Formula	System	Functional	Remark	Result
thermal ALD of Mo on Mo(111) using MoCl5 and SiH4	doses: 10 Pa for 2 s then 100 Pa for 10 s, with 5 s purges	a mean-field microkinetic model on rev-vdW-DF2 (worse than guessing on published processes)	this model missed its lab check; some by-products' volatility is assumed; etching; that may be false, as this functional puts deposition too far uphill	net Mo gain per ALD cycle at a substrate temperature of 100 °C -0.57 atoms/nm²; net Mo gain per ALD cycle at a substrate temperature of 200 °C -0.57 atoms/nm²; net Mo gain per ALD cycle at a substrate temperature of 300 °C -0.67 atoms/nm²; net Mo gain per ALD cycle at a substrate temperature of 400 °C -1.3 atoms/nm²
thermal (non-plasma) ALD of Mo2N on the Mo/N-terminated β-Mo2N(001) surface, Mo(CO)6 first, then (CH3)2NNH2	doses: 10 Pa for 2 s then 100 Pa for 10 s, with 5 s purges	a mean-field microkinetic model on optB88-vdW//rev-vdW-DF2 (worse than guessing on published processes)	this model missed its lab check; the model lacks some of a nitride's states, so a lack of growth may be false; growth from the precursor alone may be false; the model has no sink for the precursor's carbon, so any that stays limits growth; saturation is unsure, as dense layers rebuild the surface; no growth of Mo2N, with solid C favoured; that may be false, as this functional puts deposition too far uphill	net Mo gain per ALD cycle at a substrate temperature of 100 °C 0.00 atoms/nm²; net N gain per ALD cycle at a substrate temperature of 100 °C 0.00 atoms/nm²
Mo(C6H6)2→Si2Cl6→H2 thermal ALD of MoSi2 on Mo/Si-terminated tetragonal MoSi2 (110)	doses: 10 Pa for 2 s then 100 Pa for 10 s then 100 Pa for 10 s, with 5 s purges	a mean-field microkinetic model on rev-vdW-DF2 (worse than guessing on published processes)	this model missed its lab check; the model has no sink for the precursor's carbon, so any that stays limits growth; some by-products' volatility is assumed; self-limited growth	net Mo gain per ALD cycle at a substrate temperature of 200 °C 0.86 atoms/nm²; net Si gain per ALD cycle at a substrate temperature of 200 °C 1.7 atoms/nm²; net Mo gain per ALD cycle at a substrate temperature of 300 °C 1.7 atoms/nm²; net Si gain per ALD cycle at a substrate temperature of 300 °C 3.4 atoms/nm²
thermal ALD of Mo5Si3 on Si-terminated Mo5Si3(110) from MoH2Cp2, then Si2Cl6, then H2	doses: 10 Pa for 2 s then 100 Pa for 10 s then 100 Pa for 10 s, with 5 s purges	a mean-field microkinetic model on optB88-vdW//rev-vdW-DF2 (worse than guessing on published processes)	this model missed its lab check; the model has no sink for the precursor's carbon, so any that stays limits growth; no growth of Mo5Si3, with solid MoC favoured; that may be false, as this functional puts deposition too far uphill	net Mo gain per ALD cycle at a substrate temperature of 200 °C 0.00 atoms/nm²; net Si gain per ALD cycle at a substrate temperature of 200 °C 0.00 atoms/nm²; net Mo gain per ALD cycle at a substrate temperature of 300 °C 0.00 atoms/nm²; net Si gain per ALD cycle at a substrate temperature of 300 °C 0.00 atoms/nm²